DFT results

Calculations on Cd$_{2}$Cu$_{2}$Ba$_{2}$S$_{5}$ in C2/m, #12 with DFT-r2SCAN yield a shear modulus G of 23.5 GPa, a modulus of elasticity of 60.8 GPa, a Poisson ratio (ν) of 0.30, a ρ$_{calc}$ of 5.13 g cm⁻³, a bulk modulus (K) of 48.0 GPa and a universal anisotropy index A^U of 0.63.
Calculations on AgPt$_{3}$Sc$_{4}$ in R$\bar{3}$m, #166 with DFT-r2SCAN yield a mean net atomic charge of Sc from Bader analysis of 1.66 e, a mean net atomic charge of Pt from Bader analysis of -1.90 e and a mean net atomic charge of Ag from Bader analysis of -0.94 e.
Calculations on LaRh2Bi2 in P21/m with DFT-r2SCAN (remark: elastically unstable) yield a stiffness coefficient c$_{44}$ of 19.7 GPa, a stiffness coefficient c$_{55}$ of 19.5 GPa, a stiffness coefficient c$_{66}$ of 0.5 GPa, a stiffness coefficient c$_{15}$ of 6.5 GPa, a stiffness coefficient c$_{25}$ of 5.4 GPa and a stiffness coefficient c$_{35}$ of -1.9 GPa.
With DFT-r2SCAN, we obtain for Ga$_{2}$Ni$_{9}$W in P4/mmm, #123 a number of electrons in occupied 5d states per W atom of 5.0, an occupied W 5d band centre relative to E$_{F}$ of -4.18 eV, a number of electrons in occupied 3d states per Ni atom of 8.8, an occupied Ni 3d band centre relative to E$_{F}$ of -2.19 eV, a number of electrons in occupied 4s states per Ga atom of 1.3 and an occupied Ga 4s band centre relative to E$_{F}$ of -7.61 eV.
Calculations on RbEuI3 in Cmcm with r2SCAN+rVV10 shifted to the HSE06 gap yield an a-axis refractive index at 589 nm of 1.87, a RI at 589 nm (along b) of 1.83 and a c-axis refractive index at 589 nm of 1.85.
Calculations on SrK$_{2}$AsS$_{4}$ in P1, #1 with r2SCAN+rVV10 yield a m$_{e}$* at 9° from [011] of 0.76 m_e, a m$_{e}$* at 22° from [10$\bar{1}$] of 2.1 m_e and a m$_{e}$* at 12° from [1$\bar{1}$1] of 9.7 m_e.
With DFT-r2SCAN, we obtain for Ni$_{9}$FeSb$_{2}$ in P4/mmm, #123 an electronic density of states N(E$_{F}$) with SO coupling of 0.79 per eV per atom.
With DFT-r2SCAN, we obtain for Ag$_{2}$PtNi in P4mm, #99 a PDOS(E$_{F}$) of nickel 3d orbitals per eV per atom of Ni of 1.34, a PDOS(E$_{F}$) of platinum 5d orbitals per eV per atom of Pt of 0.67 and a PDOS(E$_{F}$) of silver 4d orbitals per eV per atom of Ag of 0.051.